compound  symmetry  system  functional  remark  result
β-Ga2O3  C2/m  Mo on Ga's site, site 4i at 0.09 0 0.29  HSE06  further charges may be stable  ε(+3/+2) − E_v 1.72 eV; E_c − ε(+3/+2) 2.49 eV; ε(+2/+1) − E_v 2.65 eV; E_c − ε(+2/+1) 1.56 eV
bismuthinite (Bi2S3)  Pnma  N dopant on a S site, site 4c at 0.21 0.25 0.31, in the growth that favours it most  r2SCAN+rVV10 with HSE06 band edges  -  defect formation energy with E_F halfway between the VBM and CBM 2.90 eV
tetragonal BaCu2O2 (001)  I41/amd  a half layer of Ba termination above O  r²SCAN  -  theoretical band gap energy at the crystal face 1.58 eV
zinc-blende BN  -  vacancy–Si complex (Vac_B–Si_B)  PBE0  -  ε(+1/0) − E_v 1.51 eV; ε(0/-1) − E_v 2.48 eV; ε(-1/-2) − E_v 3.40 eV
rhombohedral Li8PbO6  R-3  small electron polaron  r²SCAN  -  self-trapping energy 0.67 eV; depth of the level below the bottom of the conduction band 1.96 eV; lattice distortion energy 1.29 eV
orthorhombic Ba5Sb4 (201)  Cmce  a half layer of Ba termination above Ba and 2 Sb  r2SCAN+rVV10  -  perpendicular relaxation of the outermost barium atoms away from the slab's central plane -0.33 Å
tetragonal Cd2SeS  P-4m2  S antisite on the Cd site, in the growth that favours it most  r2SCAN+rVV10 with HSE06 band edges  -  defect formation energy with E_F halfway between the VBM and CBM 2.08 eV
hexagonal InGaO3  P63/mmc  In on Ga's site, in the growth that favours it most  r2SCAN with HSE06 band edges  -  defect formation energy with E_F halfway between the VBM and CBM 0.52 eV